First-principles data

Ga2TeSe (P3m1), sheet, 3 layers | PET-OMat-S+D3(BJ) (machine-learned potential) | cleavage energy 0.3 J/m²
AlCuCoIr (F-43m, no. 216) | SevenNet-0 (machine-learned potential) | bulk modulus 203 GPa
Al3NiRh2 (P4/mmm, no. 123), (110) face, 6.3-Å-thick slab | r2SCAN | work function 4.8 eV
Pd8SnSb2 (C2/m), (110) surface, 7.8 Å film | HSE06 (remark: doubtful: it includes the strain energy of another functional's geometry) | surface energy 1.2 J/m²
Sr4YTe5 (I4/m), neutral Y-on-Te antisite (next to 4 Sr and 2 Y), 30-atom cell, from the pure elements | r2SCAN | defect formation energy 8.1 eV
orthorhombic ZnCu2GeS4, Ga substituting for Zn (Ga_Zn), 25% Ga doping | MGGAC | computed widest gap near the Fermi level 0.845 eV | computed gap between filled and empty levels 0.000 eV [measured: undoped ZnCu2GeS4 (wurtz-stannite, Pmn21): band gap 2.07 eV (indirect, E parallel to a, extrapolated to 0 K, polarised optical absorption)]
MnCaCsCl6 (C2, no. 5), O substituting for Cl (O_Cl) (site 1 of 3), on 1 of 18 sublattice sites | PBEsol | substitution energy 0.0 eV
ordered Hf0.75Ti0.25Br2.5I0.5 (Cm, no. 8) | LDA | net moment 0.1 μB per atom